Relaxed structures from a DFT study of Co at the coincidence interface of Mo(110) with TiN(001)

They can include metastable forms and reference structures, such as a clean host or a free molecule. Learned potentials proposed many of the starting structures, and made any amorphous part.

A slab (CoMo70N40Ti40, net moment 1.7 μB), relaxed in r2SCAN with the first 32 atoms held:
151
Lattice="8.1857 0 0 1.819 10.29 0 0 0 33.25" pbc="T T F"
N 4.089 0.005 12.863
N 6.086 2.062 12.922
N 3.911 8.238 12.922
N 8.182 0.005 13.041
Ti 6.168 0.064 13.035
Ti 4.034 2.011 12.991
Ti 6.02 4.098 13.034
Ti 3.977 6.202 13.034
Ti 5.963 8.289 12.991
Ti 3.829 10.236 13.035
N 2.019 2.01 13.082
Ti 8.172 2.113 13.133
N 4.009 4.092 13.115
N 8.086 4.113 13.121
Ti 1.993 4.152 13.093
Ti 8.005 6.148 13.093
N 1.911 6.187 13.121
N 5.988 6.208 13.115
Ti 1.825 8.187 13.133
N 7.979 8.29 13.082
Mo 4.084 3.924 15.32
Mo 5.913 6.376 15.32
Mo 2.296 1.404 15.428
Mo 7.701 8.896 15.428
Mo 7.676 1.217 15.636
Mo 5.024 1.285 15.592
Mo 6.889 3.854 15.612
Mo 3.108 6.446 15.612
Mo 4.973 9.015 15.592
Mo 2.321 9.083 15.636
Mo 1.295 3.851 15.683
Mo 8.702 6.449 15.683
N 2.042 0.005 6.498
N 6.136 0.005 6.498
N 4.043 2.066 6.505
N 8.138 2.067 6.509
N 1.952 4.123 6.532
N 6.045 4.124 6.524
N 3.952 6.176 6.524
N 8.045 6.177 6.532
N 1.859 8.233 6.509
N 5.953 8.233 6.505
Ti 4.089 0.005 6.669
Ti 8.182 0.005 6.69
Ti 1.997 2.067 6.703
Ti 6.091 2.069 6.685
Ti 3.998 4.124 6.712
Ti 8.091 4.125 6.714
Ti 1.906 6.175 6.714
Ti 5.999 6.175 6.712
Ti 3.906 8.23 6.685
Ti 8 8.232 6.703
Ti 2.038 0.005 8.713
N 4.089 0.005 8.676
Ti 6.14 0.005 8.713
N 8.182 0.005 8.716
N 1.996 2.065 8.735
Ti 4.042 2.066 8.722
N 6.092 2.065 8.701
Ti 8.14 2.064 8.722
Ti 1.952 4.121 8.746
Ti 6.044 4.125 8.739
N 8.091 4.122 8.747
N 1.905 6.178 8.747
Ti 3.953 6.175 8.739
Ti 8.044 6.179 8.746
Ti 1.857 8.236 8.722
N 3.905 8.235 8.701
Ti 5.955 8.234 8.722
N 8 8.235 8.735
N 3.997 4.122 8.752
N 5.999 6.178 8.752
Ti 4.089 0.005 10.831
Ti 6.102 2.06 10.843
Ti 3.895 8.24 10.843
N 2.038 0.005 10.872
N 6.14 0.005 10.872
Ti 8.182 0.005 10.861
Ti 1.989 2.057 10.879
N 4.041 2.064 10.872
N 8.141 2.062 10.904
N 1.95 4.12 10.932
Ti 3.994 4.117 10.908
N 6.046 4.125 10.903
Ti 8.098 4.114 10.885
Ti 1.899 6.186 10.885
N 3.951 6.176 10.903
Ti 6.003 6.183 10.909
N 8.046 6.18 10.932
N 1.856 8.238 10.904
N 5.955 8.236 10.872
Ti 8.008 8.243 10.879
Mo 4.09 0.005 17.675
Mo 3.177 2.601 17.728
Mo 5.881 2.582 17.712
Mo 4.998 5.149 17.712
Mo 4.116 7.718 17.711
Mo 6.82 7.696 17.73
Mo 1.367 0.044 17.779
Mo 0.459 2.551 17.787
Mo 2.299 5.142 17.771
Mo 7.696 5.157 17.771
Mo 9.539 7.748 17.786
Mo 8.63 10.254 17.777
Mo 2.288 1.287 19.969
Mo 4.995 1.29 19.974
Mo 7.709 1.292 19.986
Mo 1.358 3.856 19.98
Mo 4.101 3.857 19.972
Mo 6.817 3.862 19.967
Mo 3.18 6.434 19.97
Mo 5.894 6.442 19.971
Mo 8.637 6.437 19.985
Mo 2.286 9.005 19.986
Mo 5.002 9.006 19.977
Mo 7.708 9.011 19.969
Mo 1.359 0.005 22.206
Mo 4.09 0.004 22.215
Mo 6.821 0 22.212
Mo 3.178 2.571 22.209
Mo 5.898 2.564 22.217
Mo 8.64 2.578 22.21
Mo 5.002 5.148 22.194
Mo 7.716 5.149 22.195
Mo 2.276 5.153 22.191
Mo 4.101 7.736 22.215
Mo 6.82 7.725 22.206
Mo 9.541 7.725 22.203
Mo 7.73 1.286 24.433
Mo 1.353 3.859 24.437
Mo 4.084 3.861 24.442
Mo 6.809 3.866 24.45
Mo 3.168 6.413 24.406
Mo 8.642 6.437 24.429
Mo 5.89 6.451 24.447
Mo 2.284 8.996 24.439
Mo 2.296 1.272 24.455
Mo 5.003 1.284 24.471
Mo 5.011 9.033 24.458
Mo 7.709 9.02 24.454
Co 3.984 7.685 26.397
Mo 5.945 2.646 26.526
Mo 3.174 2.655 26.534
Mo 2.296 5.151 26.54
Mo 4.995 5.161 26.543
Mo 6.859 7.63 26.535
Mo 1.234 0.035 26.563
Mo 0.5 2.563 26.567
Mo 7.71 5.208 26.56
Mo 9.484 7.749 26.577
Mo 8.774 10.247 26.575

A slab (CoMo70N40Ti40, net moment 1.7 μB), relaxed in r2SCAN with the first 32 atoms held:
151
Lattice="8.1857 0 0 1.819 10.29 0 0 0 33.25" pbc="T T F"
N 4.089 0.005 12.863
N 6.086 2.062 12.922
N 3.911 8.238 12.922
N 8.182 0.005 13.041
Ti 6.168 0.064 13.035
Ti 4.034 2.011 12.991
Ti 6.02 4.098 13.034
Ti 3.977 6.202 13.034
Ti 5.963 8.289 12.991
Ti 3.829 10.236 13.035
N 2.019 2.01 13.082
Ti 8.172 2.113 13.133
N 4.009 4.092 13.115
N 8.086 4.113 13.121
Ti 1.993 4.152 13.093
Ti 8.005 6.148 13.093
N 1.911 6.187 13.121
N 5.988 6.208 13.115
Ti 1.825 8.187 13.133
N 7.979 8.29 13.082
Mo 4.084 3.924 15.32
Mo 5.913 6.376 15.32
Mo 2.296 1.404 15.428
Mo 7.701 8.896 15.428
Mo 7.676 1.217 15.636
Mo 5.024 1.285 15.592
Mo 6.889 3.854 15.612
Mo 3.108 6.446 15.612
Mo 4.973 9.015 15.592
Mo 2.321 9.083 15.636
Mo 1.295 3.851 15.683
Mo 8.702 6.449 15.683
N 2.042 0.005 6.499
N 6.136 0.005 6.499
N 4.043 2.067 6.505
N 8.138 2.067 6.509
N 1.952 4.123 6.532
N 6.045 4.124 6.524
N 3.952 6.176 6.524
N 8.045 6.177 6.532
N 1.859 8.233 6.509
N 5.954 8.233 6.505
Ti 4.089 0.005 6.67
Ti 8.182 0.005 6.69
Ti 1.997 2.068 6.703
Ti 6.091 2.07 6.686
Ti 3.998 4.125 6.713
Ti 8.091 4.125 6.714
Ti 1.906 6.175 6.714
Ti 5.999 6.176 6.713
Ti 3.906 8.231 6.686
Ti 8 8.232 6.703
Ti 2.038 0.005 8.714
N 4.089 0.005 8.677
Ti 6.14 0.005 8.714
N 8.182 0.005 8.716
N 1.997 2.065 8.735
Ti 4.042 2.066 8.722
N 6.092 2.065 8.701
Ti 8.14 2.064 8.722
Ti 1.952 4.121 8.746
Ti 6.044 4.125 8.739
N 8.092 4.122 8.747
N 1.906 6.178 8.747
Ti 3.953 6.175 8.739
Ti 8.045 6.179 8.746
Ti 1.857 8.236 8.722
N 3.905 8.235 8.701
Ti 5.955 8.234 8.722
N 8.001 8.235 8.735
N 3.998 4.122 8.752
N 6 6.178 8.752
Ti 4.089 0.005 10.829
Ti 6.102 2.06 10.843
Ti 3.895 8.24 10.843
N 2.038 0.005 10.872
N 6.14 0.005 10.872
Ti 8.182 0.005 10.861
Ti 1.989 2.057 10.879
N 4.042 2.064 10.872
N 8.141 2.062 10.905
N 1.95 4.12 10.932
Ti 3.994 4.117 10.909
N 6.047 4.125 10.903
Ti 8.098 4.114 10.885
Ti 1.9 6.187 10.885
N 3.951 6.176 10.903
Ti 6.003 6.183 10.909
N 8.047 6.18 10.932
N 1.856 8.238 10.905
N 5.956 8.236 10.872
Ti 8.008 8.243 10.879
Mo 4.089 0.005 17.675
Mo 3.175 2.6 17.728
Mo 5.879 2.581 17.712
Mo 4.999 5.15 17.713
Mo 4.118 7.719 17.712
Mo 6.822 7.7 17.728
Mo 1.367 0.044 17.776
Mo 0.458 2.551 17.791
Mo 2.302 5.143 17.766
Mo 7.695 5.157 17.766
Mo 9.539 7.748 17.791
Mo 8.63 10.255 17.776
Mo 2.296 1.281 19.977
Mo 4.996 1.294 19.973
Mo 7.711 1.288 19.982
Mo 1.356 3.858 19.979
Mo 4.097 3.864 19.971
Mo 6.815 3.864 19.976
Mo 3.182 6.436 19.976
Mo 5.9 6.436 19.972
Mo 8.641 6.441 19.979
Mo 2.286 9.012 19.982
Mo 5.001 9.006 19.974
Mo 7.701 9.018 19.977
Mo 1.359 0.005 22.209
Mo 4.089 0.005 22.243
Mo 6.82 0.004 22.209
Mo 0.467 2.578 22.201
Mo 3.181 2.587 22.21
Mo 5.896 2.566 22.196
Mo 4.999 5.15 22.197
Mo 7.723 5.139 22.198
Mo 2.274 5.16 22.198
Mo 4.102 7.733 22.196
Mo 6.816 7.712 22.21
Mo 9.53 7.721 22.201
Mo 2.282 1.276 24.44
Mo 7.702 1.305 24.436
Mo 1.355 3.854 24.439
Mo 4.114 3.86 24.443
Mo 6.838 3.868 24.391
Mo 3.16 6.431 24.391
Mo 5.882 6.438 24.445
Mo 8.643 6.446 24.439
Mo 2.297 8.995 24.437
Mo 7.716 9.023 24.44
Mo 5.012 1.349 24.464
Mo 4.986 8.951 24.464
Co 4.09 0.004 26.382
Mo 3.104 2.527 26.543
Mo 0.484 2.57 26.534
Mo 9.518 7.728 26.534
Mo 6.896 7.774 26.542
Mo 1.26 0.101 26.557
Mo 2.333 5.101 26.557
Mo 7.668 5.199 26.557
Mo 8.738 10.198 26.556
Mo 5.42 4.028 26.772
Mo 4.578 6.275 26.774

A slab (CoMo69N40Ti40, net moment 1.9 μB), relaxed in r2SCAN with the first 32 atoms held:
150
Lattice="8.1857 0 0 1.819 10.29 0 0 0 33.25" pbc="T T F"
N 4.089 0.005 12.863
N 6.086 2.062 12.922
N 3.911 8.238 12.922
N 8.182 0.005 13.041
Ti 6.168 0.064 13.035
Ti 4.034 2.011 12.991
Ti 6.02 4.098 13.034
Ti 3.977 6.202 13.034
Ti 5.963 8.289 12.991
Ti 3.829 10.236 13.035
N 2.019 2.01 13.082
Ti 8.172 2.113 13.133
N 4.009 4.092 13.115
N 8.086 4.113 13.121
Ti 1.993 4.152 13.093
Ti 8.005 6.148 13.093
N 1.911 6.187 13.121
N 5.988 6.208 13.115
Ti 1.825 8.187 13.133
N 7.979 8.29 13.082
Mo 4.084 3.924 15.32
Mo 5.913 6.376 15.32
Mo 2.296 1.404 15.428
Mo 7.701 8.896 15.428
Mo 7.676 1.217 15.636
Mo 5.024 1.285 15.592
Mo 6.889 3.854 15.612
Mo 3.108 6.446 15.612
Mo 4.973 9.015 15.592
Mo 2.321 9.083 15.636
Mo 1.295 3.851 15.683
Mo 8.702 6.449 15.683
N 2.042 0.005 6.499
N 6.136 0.005 6.499
N 4.043 2.067 6.505
N 8.138 2.067 6.509
N 1.952 4.123 6.532
N 6.045 4.124 6.524
N 3.952 6.176 6.524
N 8.045 6.177 6.532
N 1.859 8.233 6.509
N 5.954 8.233 6.505
Ti 4.089 0.005 6.67
Ti 8.182 0.005 6.69
Ti 1.997 2.068 6.703
Ti 6.091 2.069 6.686
Ti 3.998 4.125 6.713
Ti 8.091 4.125 6.714
Ti 1.906 6.175 6.714
Ti 5.999 6.175 6.713
Ti 3.906 8.23 6.685
Ti 8 8.232 6.703
Ti 2.038 0.004 8.713
N 4.089 0.005 8.677
Ti 6.14 0.005 8.713
N 8.182 0.005 8.716
N 1.997 2.065 8.735
Ti 4.042 2.066 8.723
N 6.092 2.065 8.701
Ti 8.14 2.064 8.722
Ti 1.952 4.121 8.746
Ti 6.044 4.125 8.739
N 8.092 4.122 8.747
N 1.906 6.178 8.747
Ti 3.953 6.175 8.739
Ti 8.045 6.179 8.746
Ti 1.857 8.236 8.722
N 3.905 8.235 8.701
Ti 5.955 8.234 8.722
N 8.001 8.235 8.735
N 3.998 4.122 8.752
N 6 6.178 8.752
Ti 4.089 0.005 10.83
Ti 6.102 2.06 10.843
Ti 3.895 8.24 10.843
N 2.038 0.005 10.872
N 6.14 0.005 10.872
Ti 8.182 0.005 10.861
Ti 1.989 2.057 10.879
N 4.042 2.064 10.872
N 8.141 2.062 10.905
N 1.95 4.12 10.932
Ti 3.994 4.117 10.909
N 6.047 4.125 10.903
Ti 8.098 4.113 10.885
Ti 1.9 6.186 10.885
N 3.951 6.176 10.903
Ti 6.003 6.183 10.908
N 8.047 6.18 10.932
N 1.856 8.238 10.905
N 5.956 8.236 10.872
Ti 8.008 8.243 10.879
Mo 4.09 0.004 17.676
Mo 3.175 2.599 17.728
Mo 5.878 2.581 17.71
Mo 4.998 5.151 17.711
Mo 4.118 7.721 17.713
Mo 6.819 7.701 17.729
Mo 1.366 0.042 17.777
Mo 0.459 2.551 17.79
Mo 2.303 5.144 17.767
Mo 7.692 5.157 17.766
Mo 9.536 7.748 17.791
Mo 8.631 10.255 17.777
Mo 2.294 1.279 19.976
Mo 4.994 1.293 19.977
Mo 7.706 1.29 19.982
Mo 1.353 3.858 19.978
Mo 4.101 3.858 19.969
Mo 6.815 3.865 19.972
Mo 3.18 6.433 19.973
Mo 5.896 6.44 19.975
Mo 8.639 6.443 19.972
Mo 2.29 9.009 19.987
Mo 5 9.004 19.979
Mo 7.702 9.015 19.98
Mo 1.355 0.012 22.217
Mo 4.084 0.005 22.248
Mo 6.824 0.003 22.202
Mo 0.464 2.574 22.193
Mo 3.171 2.58 22.207
Mo 5.884 2.557 22.208
Mo 4.993 5.146 22.187
Mo 7.711 5.142 22.191
Mo 2.272 5.159 22.183
Mo 4.121 7.742 22.215
Mo 6.823 7.712 22.207
Mo 9.539 7.721 22.201
Mo 7.688 1.316 24.431
Mo 4.099 3.837 24.424
Mo 1.337 3.87 24.411
Mo 6.828 3.868 24.378
Mo 3.168 6.427 24.385
Mo 8.646 6.454 24.427
Mo 2.31 8.988 24.431
Mo 7.711 9.038 24.423
Mo 2.27 1.263 24.464
Mo 4.982 1.317 24.462
Mo 5.853 6.427 24.478
Mo 5.035 8.972 24.477
Co 6.986 7.735 26.417
Mo 0.469 2.631 26.535
Mo 3.01 2.646 26.529
Mo 2.375 5.16 26.537
Mo 7.694 5.23 26.535
Mo 1.419 7.688 26.487
Mo 8.755 10.169 26.518
Mo 1.114 0.101 26.571
Mo 5.429 4.141 26.736
Mo 4.649 6.385 26.764

A slab (CoMo70N40Ti40, net moment 2.4 μB), relaxed in r2SCAN with the first 32 atoms held:
151
Lattice="8.1857 0 0 1.819 10.29 0 0 0 33.25" pbc="T T F"
N 4.089 0.005 12.863
N 6.086 2.062 12.922
N 3.911 8.238 12.922
N 8.182 0.005 13.041
Ti 6.168 0.064 13.035
Ti 4.034 2.011 12.991
Ti 6.02 4.098 13.034
Ti 3.977 6.202 13.034
Ti 5.963 8.289 12.991
Ti 3.829 10.236 13.035
N 2.019 2.01 13.082
Ti 8.172 2.113 13.133
N 4.009 4.092 13.115
N 8.086 4.113 13.121
Ti 1.993 4.152 13.093
Ti 8.005 6.148 13.093
N 1.911 6.187 13.121
N 5.988 6.208 13.115
Ti 1.825 8.187 13.133
N 7.979 8.29 13.082
Mo 4.084 3.924 15.32
Mo 5.913 6.376 15.32
Mo 2.296 1.404 15.428
Mo 7.701 8.896 15.428
Mo 7.676 1.217 15.636
Mo 5.024 1.285 15.592
Mo 6.889 3.854 15.612
Mo 3.108 6.446 15.612
Mo 4.973 9.015 15.592
Mo 2.321 9.083 15.636
Mo 1.295 3.851 15.683
Mo 8.702 6.449 15.683
Co 4.091 2.184 4.713
N 2.043 0.001 6.517
N 8.137 2.066 6.5
N 3.95 6.181 6.524
N 8.043 6.177 6.542
N 1.861 8.234 6.518
N 5.955 8.228 6.507
N 7.966 10.28 6.53
N 4.043 2.062 6.573
Ti 6.127 2.06 6.64
N 1.939 4.138 6.571
N 6.05 4.133 6.554
Ti 3.986 4.158 6.648
Ti 5.917 10.26 6.634
Ti 1.96 2.077 6.661
Ti 8.086 4.134 6.719
Ti 1.9 6.179 6.718
Ti 6.003 6.177 6.713
Ti 3.903 8.23 6.688
Ti 8.006 8.23 6.707
Ti 1.821 10.287 6.692
Ti 2.045 0.008 8.716
N 4.09 0.005 8.668
Ti 6.136 0.009 8.716
N 8.184 0.005 8.716
N 1.998 2.066 8.722
Ti 4.045 2.066 8.681
N 6.092 2.064 8.689
Ti 8.139 2.065 8.723
N 3.995 4.122 8.734
Ti 6.033 4.117 8.733
N 8.09 4.123 8.75
N 1.905 6.178 8.749
Ti 3.955 6.173 8.739
Ti 1.86 8.236 8.73
N 3.906 8.236 8.703
Ti 5.954 8.237 8.725
N 8.002 8.236 8.738
Ti 1.959 4.118 8.751
N 6 6.176 8.752
Ti 8.042 6.179 8.756
Ti 4.088 0.008 10.834
Ti 6.103 2.059 10.85
Ti 3.895 8.242 10.842
N 2.039 0.006 10.874
N 6.14 0.006 10.874
Ti 8.184 0.008 10.859
Ti 1.99 2.057 10.889
N 4.041 2.064 10.862
N 8.141 2.062 10.902
N 1.95 4.12 10.935
Ti 3.995 4.113 10.93
N 6.045 4.124 10.904
Ti 8.096 4.112 10.882
Ti 1.9 6.184 10.882
N 3.951 6.173 10.902
Ti 6.002 6.182 10.906
N 8.047 6.179 10.935
N 1.857 8.238 10.907
N 5.956 8.238 10.872
Ti 8.008 8.244 10.879
Mo 4.089 0.005 17.676
Mo 3.177 2.599 17.727
Mo 5.879 2.58 17.712
Mo 4.998 5.15 17.71
Mo 4.118 7.721 17.711
Mo 6.82 7.7 17.726
Mo 1.367 0.045 17.778
Mo 0.46 2.551 17.788
Mo 2.304 5.143 17.767
Mo 7.693 5.157 17.767
Mo 9.537 7.749 17.789
Mo 8.63 10.255 17.778
Mo 2.294 1.281 19.977
Mo 4.994 1.294 19.978
Mo 7.707 1.29 19.986
Mo 1.357 3.857 19.975
Mo 4.101 3.86 19.971
Mo 6.817 3.865 19.972
Mo 3.18 6.435 19.973
Mo 5.895 6.441 19.971
Mo 8.64 6.444 19.975
Mo 2.29 9.011 19.986
Mo 5.003 9.006 19.978
Mo 7.703 9.019 19.977
Mo 1.355 0.01 22.209
Mo 4.089 0.005 22.25
Mo 6.823 0 22.209
Mo 0.462 2.577 22.199
Mo 3.175 2.585 22.209
Mo 5.883 2.557 22.211
Mo 7.719 5.139 22.184
Mo 2.278 5.162 22.183
Mo 4.998 5.15 22.195
Mo 4.114 7.744 22.21
Mo 6.822 7.716 22.21
Mo 9.535 7.723 22.198
Mo 2.282 1.272 24.448
Mo 7.692 1.314 24.428
Mo 1.339 3.867 24.418
Mo 4.105 3.856 24.436
Mo 6.825 3.876 24.383
Mo 3.172 6.425 24.382
Mo 5.891 6.444 24.436
Mo 8.658 6.434 24.418
Mo 2.305 8.987 24.428
Mo 7.715 9.028 24.447
Mo 4.991 1.313 24.472
Mo 5.006 8.987 24.473
Mo 3.043 2.579 26.509
Mo 8.61 2.615 26.515
Mo 1.388 7.686 26.515
Mo 6.953 7.725 26.508
Mo 1.165 0.108 26.577
Mo 2.333 5.09 26.559
Mo 7.665 5.212 26.559
Mo 8.832 10.192 26.578
Mo 5.407 4.02 26.749
Mo 4.588 6.29 26.748

A slab (CoMo70N40Ti40, net moment 2.3 μB), relaxed in r2SCAN with the first 32 atoms held:
151
Lattice="8.1857 0 0 1.819 10.29 0 0 0 33.25" pbc="T T F"
N 4.089 0.005 12.863
N 6.086 2.062 12.922
N 3.911 8.238 12.922
N 8.182 0.005 13.041
Ti 6.168 0.064 13.035
Ti 4.034 2.011 12.991
Ti 6.02 4.098 13.034
Ti 3.977 6.202 13.034
Ti 5.963 8.289 12.991
Ti 3.829 10.236 13.035
N 2.019 2.01 13.082
Ti 8.172 2.113 13.133
N 4.009 4.092 13.115
N 8.086 4.113 13.121
Ti 1.993 4.152 13.093
Ti 8.005 6.148 13.093
N 1.911 6.187 13.121
N 5.988 6.208 13.115
Ti 1.825 8.187 13.133
N 7.979 8.29 13.082
Mo 4.084 3.924 15.32
Mo 5.913 6.376 15.32
Mo 2.296 1.404 15.428
Mo 7.701 8.896 15.428
Mo 7.676 1.217 15.636
Mo 5.024 1.285 15.592
Mo 6.889 3.854 15.612
Mo 3.108 6.446 15.612
Mo 4.973 9.015 15.592
Mo 2.321 9.083 15.636
Mo 1.295 3.851 15.683
Mo 8.702 6.449 15.683
Co 4.013 2.138 4.72
N 2.04 0.001 6.515
N 8.137 2.068 6.504
N 6.047 4.13 6.545
N 3.95 6.179 6.524
N 8.044 6.178 6.541
N 1.859 8.235 6.518
N 5.954 8.232 6.508
N 7.962 10.285 6.519
Ti 1.978 2.074 6.637
Ti 6.109 2.067 6.635
N 1.941 4.136 6.562
Ti 3.992 4.142 6.629
Ti 5.912 10.28 6.62
Ti 8.184 0.005 6.688
N 4.045 2.061 6.663
Ti 8.088 4.127 6.715
Ti 1.903 6.175 6.714
Ti 5.999 6.175 6.711
Ti 3.904 8.233 6.687
Ti 8.002 8.235 6.703
Ti 2.046 0.011 8.707
N 4.09 0.004 8.666
Ti 6.133 0.012 8.708
N 8.183 0.006 8.713
N 1.997 2.066 8.719
Ti 4.042 2.068 8.711
N 6.092 2.065 8.69
Ti 8.14 2.066 8.732
Ti 1.96 4.114 8.741
N 3.996 4.122 8.731
Ti 6.035 4.117 8.732
N 8.091 4.123 8.746
N 1.905 6.177 8.745
Ti 3.954 6.174 8.741
N 5.999 6.176 8.749
Ti 1.859 8.236 8.726
N 3.905 8.237 8.701
Ti 5.954 8.237 8.724
N 8.001 8.237 8.733
Ti 8.043 6.179 8.752
Ti 4.088 0.008 10.837
Ti 6.104 2.059 10.847
Ti 3.895 8.241 10.839
N 2.038 0.006 10.874
N 6.141 0.005 10.873
Ti 8.183 0.008 10.857
Ti 1.988 2.058 10.893
N 4.041 2.064 10.871
N 8.141 2.063 10.904
N 1.95 4.12 10.935
Ti 3.994 4.114 10.931
N 6.045 4.125 10.905
Ti 8.097 4.112 10.879
Ti 1.901 6.185 10.879
N 3.95 6.174 10.901
Ti 6.002 6.182 10.9
N 8.047 6.18 10.932
N 1.856 8.238 10.905
N 5.956 8.238 10.871
Ti 8.008 8.245 10.876
Mo 4.089 0.005 17.676
Mo 3.177 2.599 17.727
Mo 5.878 2.579 17.711
Mo 4.999 5.15 17.71
Mo 4.118 7.721 17.711
Mo 6.82 7.7 17.726
Mo 1.367 0.045 17.778
Mo 0.46 2.551 17.788
Mo 2.304 5.143 17.767
Mo 7.694 5.156 17.767
Mo 9.537 7.749 17.789
Mo 8.63 10.255 17.778
Mo 2.294 1.281 19.977
Mo 4.994 1.294 19.978
Mo 7.707 1.289 19.986
Mo 1.357 3.856 19.975
Mo 4.102 3.859 19.972
Mo 6.817 3.865 19.973
Mo 3.18 6.435 19.973
Mo 5.896 6.44 19.971
Mo 8.64 6.443 19.975
Mo 2.29 9.01 19.986
Mo 5.003 9.006 19.978
Mo 7.703 9.019 19.977
Mo 1.355 0.01 22.209
Mo 4.089 0.005 22.25
Mo 6.823 -0.001 22.209
Mo 0.462 2.577 22.199
Mo 3.175 2.584 22.21
Mo 5.883 2.556 22.211
Mo 4.999 5.15 22.194
Mo 7.719 5.138 22.183
Mo 2.278 5.161 22.184
Mo 4.114 7.744 22.21
Mo 6.822 7.715 22.21
Mo 9.535 7.723 22.198
Mo 2.282 1.272 24.448
Mo 7.692 1.313 24.429
Mo 1.339 3.866 24.418
Mo 4.105 3.856 24.437
Mo 6.825 3.875 24.383
Mo 3.172 6.425 24.383
Mo 5.892 6.444 24.436
Mo 8.658 6.434 24.418
Mo 2.305 8.986 24.428
Mo 7.714 9.028 24.447
Mo 4.991 1.312 24.472
Mo 5.007 8.986 24.473
Mo 3.042 2.577 26.509
Mo 8.609 2.615 26.515
Mo 1.387 7.686 26.514
Mo 6.953 7.721 26.509
Mo 1.163 0.108 26.577
Mo 2.331 5.09 26.56
Mo 7.664 5.21 26.559
Mo 8.83 10.192 26.578
Mo 5.406 4.016 26.748
Mo 4.587 6.286 26.75
